Calculated properties

1. HfTa3P4 (Pm-3m): PET-OMAD-S (machine-learned potential) volume per atom 16.1 Å3/atom
2. CsTl2NbSe4 (I-42m): TPSS volume per atom 35.3 Å3/atom
3. SrCaAuP (F-43m): GGA-PBEsol volume per atom 23.8 Å3/atom
4. Fr2AgAsCl6 (Fm-3m): GGA-PBEsol volume per atom 27.7 Å3/atom
5. Zr2ZnN (C2/m): GGA-PBEsol volume per atom 15.7 Å3/atom
6. Ca2Co3Zn (R-3m): GGA-PBEsol volume per atom 15.5 Å3/atom
7. Cs2KSbF6 (Fm-3m): PET-OMat-S (machine-learned potential) volume per atom 22.4 Å3/atom
8. HfTa2V3C6 (P4/mmm): HSE volume per atom 10.2 Å3/atom
9. ScAgGa (Imm2): HSE volume per atom 18.7 Å3/atom
10. ordered CdS0.6Te0.4 (I-4m2), -2.25% strain applied along the [001] axis: HSE volume per atom 29.0 Å3/atom
11. Mn4Fe2GeSi (P-4m2): GGA-PBEsol (remark: doubtful) volume per atom 10.9 Å3/atom
12. WPd4 (I4/m): r²SCAN volume per atom 14.8 Å3/atom